First-principles data

According to transition-state theory on optB88-vdW//r²SCAN+rVV10, bis(ethylcyclopentadienyl)ruthenium adsorbed on a full inhibitor layer of aniline (bound by aniline → C6H6N* + H*; 1.4 per nm²) on dried amorphous SiO2, with strained, exposed Si and 1.4 free OH per nm² (1.45 nm² cell, gas at 10 Pa) (remark: not checked against measurements; one patch of a glass that a learned potential made; the slab has a lower form; with estimated vibrations) has a log10 θeq of the intact molecule at 250 °C, neglecting reactions of -3.4.